DFT results

According to DFT (r2SCAN), V_{O}[0] in double perovskite NbScCa2O6 (O-rich chemical potentials) has a ΔEf of 6.86 eV.
According to r2SCAN+rVV10, the AlRuY(1 0 0) surface (space group Pnma, #62) has a surface energy σ of 1.70 J/m2.
At the DFT (r2SCAN) level, the InSc3O(1 0 0) surface (space group Pm-3m, #221) (remark: on the Sc2O side of (100), with the saddle 3.42 eV below the gas) shows a r²SCAN barrier height Eb for dissociative chemisorption of gaseous N2 of 0.00 eV.
According to DD-RSH-CAM with spin-orbit coupling, Cu2ZnIn2S5 (space group Cm) has a computed band gap of 1.66 eV.
At the derived from HSE06, and from the study of self-trapping (r2SCAN+rVV10, with the carrier's self-interaction removed), with any spin-orbit correction level, magnesium monoxide (space group F-43m, #216) shows a computed separation of the self-trapped hole level from the CBM (any SOC correction included in the gap) of 3.74 eV.
At the DFT-PBEsol level, the Sc5Si4(1 0 0) surface (space group Pnma, #62) shows a workfunction of 3.61 eV.
According to DFT (r2SCAN), Hg2MnTh6 (space group P-62m, #189) (remark: with spin-orbit coupling) has an energy relative to the most stable decomposition products of 46 meV/atom.
According to DFT (r2SCAN), V_{O}[0] in clinopyroxene ZnCaGe2O6 (space group C2/c, #15) (O-rich chemical potentials) has a ΔEf of 3.40 eV.
According to HSEsol, Tl2CdGeTe4 (space group I-42m) has a net magnetization of 0.00 μB/atom.
At the r2SCAN+U+rVV10 level, Ti2CrO6 (space group P-31m, #162) shows a max. atomic moment of 2.07 μ_B, a volume magnetization μ0M of 0.26 T, a magnitude of the spin polarization at the Fermi level of 100 % and an energy gain of the FM state over the most stable alternative spin configuration of 60 meV per magnetic atom.
According to DD-r2SCANH with spin-orbit coupling, Cu3VSe4 (space group P-43m) has a computed band gap of 1.77 eV.
At the DFT (r2SCAN) level, Ag2GeTe3 (space group Cc) (no spin) shows a bulk modulus B0 of 40 GPa.
At the hybrid DFT (HSE06) level, LiGe3SbTe5 (space group R3m) shows a computed band gap of 1.07 eV.
According to r2SCAN+rVV10, Sr4GeAs4 (space group P-43n, #218) has a G of 30 GPa and a Young's modulus E of 74 GPa.
According to r2SCANh, AlGeTe (space group R-3m, #166) has a computed direct gap Eg^dir of 1.37 eV, a computed Eg (with SOC) of 1.32 eV, a density of 4.35 g/cm³ and an energy relative to the most stable decomposition products of -38 meV/atom.
According to r2SCAN+rVV10, Ni_{i} in PrNaSe2 (space group R-3m, #166) (remark: 4f moments left out) has a binding energy Eb of one inserted Ni atom of -1.44 eV, an excess volume of the cell with one added Ni atom over the pristine cell of 6.6 Å^3 and a ΔM_tot of the cell on adding one Ni atom of 0.00 μ_B.